First-principles data

Within r2SCAN, TaCo₅ (Cmmm) is found to have a ρλ product along the least favorable axis of 26.1 ×10⁻¹⁶ Ω m² and a spin polarization of the current of 3 %.
CaLa₆Zn₅ (Cmmm) was studied in r2SCAN, where its ρλ product along the least favorable axis equals 30.9 ×10⁻¹⁶ Ω m².
Within r2SCAN, Mg₃Rh₁₃ (Amm2) is found to have a ρλ product along the least favorable axis of 18.3 ×10⁻¹⁶ Ω m² and a spin polarization of the current of 12 %.
Within r2SCAN, VPd6Cu (P4/mmm) is found to have a ρλ product along the least favorable axis of 19.8 ×10⁻¹⁶ Ω m².
Within r²SCAN+U, Sr2TiNbO6 (C2/m) is found to have a ρλ product along the least favorable axis of 21.2 ×10⁻¹⁶ Ω m² and a spin polarization of the current of 34 %.
ZrRhAu₂ (I4/mmm) was studied in r2SCAN, where its ρλ product along the least favorable axis equals 27.4 ×10⁻¹⁶ Ω m².
Within r2SCAN, Ba2ZnSi (P21/m) is found to have a ρλ product along the least favorable axis of 133 ×10⁻¹⁶ Ω m².
ScZr₂Zn (Immm) was studied in r2SCAN, where its ρλ product along the least favorable axis equals 19.9 ×10⁻¹⁶ Ω m².
Within r2SCAN, Ta₆C₃N (R3) is found to have a ρλ product along the least favorable axis of 17.7 ×10⁻¹⁶ Ω m².
AgAuAl (Cmcm) was studied in r2SCAN, where its ρλ product along the least favorable axis equals 13.9 ×10⁻¹⁶ Ω m².
Within r2SCAN, RhPd₅ (Cmmm) is found to have a ρλ product along the least favorable axis of 9.38 ×10⁻¹⁶ Ω m² and a spin polarization of the current of 20 %.
Ca2Pd4AuSb3 (P-4m2) was studied in r2SCAN, where its ρλ product along the least favorable axis equals 23.3 ×10⁻¹⁶ Ω m².
Within r²SCAN+rVV10, LaMgSb₂ (P4/nmm) is found to have a ρλ product along the least favorable axis of 42.6 ×10⁻¹⁶ Ω m² and a spin polarization of the current of -1 %.
Within r2SCAN, Sr₂Ir₂In₃Sn (Cm) is found to have a ρλ product along the least favorable axis of 36.1 ×10⁻¹⁶ Ω m².
Ba₂Pd₂Sn (C2/c) was studied in r2SCAN, where its ρλ product along the least favorable axis equals 43.8 ×10⁻¹⁶ Ω m².
Within r2SCAN, Ti₁₃Ge₃ (Pmm2) is found to have a ρλ product along the least favorable axis of 45.5 ×10⁻¹⁶ Ω m² and a spin polarization of the current of 5 %.
Within r2SCAN, Y₂GaSe (R-3m) is found to have a ρλ product along the least favorable axis of 46.2 ×10⁻¹⁶ Ω m².
Ba₅Ga₂Sn₅ (C2/m) was studied in r2SCAN, where its ρλ product along the least favorable axis equals 124 ×10⁻¹⁶ Ω m².
SrCa5Mg6 (Cmmm) was studied in r2SCAN, where its ρλ product along the least favorable axis equals 14.8 ×10⁻¹⁶ Ω m².
Within r2SCAN, W₄BeB₃ (Pmm2) is found to have a ρλ product along the least favorable axis of 11.8 ×10⁻¹⁶ Ω m².
Tl3Mg2SbTe6 (C2/m) was studied in r²SCAN+rVV10, where its ρλ product along the least favorable axis equals 35.6 ×10⁻¹⁶ Ω m².
Within r2SCAN, Ti₅TaAl₄ (P4/mmm) is found to have a ρλ product along the least favorable axis of 136 ×10⁻¹⁶ Ω m² and a spin polarization of the current of -4 %.
WNiPt (Imm2) was studied in r2SCAN, where its ρλ product along the least favorable axis equals 21.6 ×10⁻¹⁶ Ω m².
Within r2SCAN, Pt₅Cu₃ (R-3m) is found to have a ρλ product along the least favorable axis of 9.65 ×10⁻¹⁶ Ω m².
TbAl₄ (Imma) was studied in r2SCAN, where its ρλ product along the least favorable axis equals 31.7 ×10⁻¹⁶ Ω m².
Within r2SCAN, ordered NiSb₀.₇₅As₀.₂₅ (P-6m2) is found to have a ρλ product along the least favorable axis of 15.4 ×10⁻¹⁶ Ω m².
Within r2SCAN, Sc₂PtAl₃ (R-3m) is found to have a ρλ product along the least favorable axis of 14.0 ×10⁻¹⁶ Ω m².
Ba₂CaPd₄In₃ (P-4m2) was studied in r2SCAN, where its ρλ product along the least favorable axis equals 21.8 ×10⁻¹⁶ Ω m².
Within r2SCAN, Hf₂Ru₅GeB₂ (P4/mbm) is found to have a ρλ product along the least favorable axis of 36.4 ×10⁻¹⁶ Ω m².
Within r2SCAN, VMnCAs (P-3m1) is found to have a ρλ product along the least favorable axis of 27.2 ×10⁻¹⁶ Ω m².
Within r2SCAN, MgCu₄P₃ (P4/mmm) is found to have a ρλ product along the least favorable axis of 23.4 ×10⁻¹⁶ Ω m².
Within r2SCAN, Ti₂FeGe₂ (C2/m) is found to have a ρλ product along the least favorable axis of 35.5 ×10⁻¹⁶ Ω m².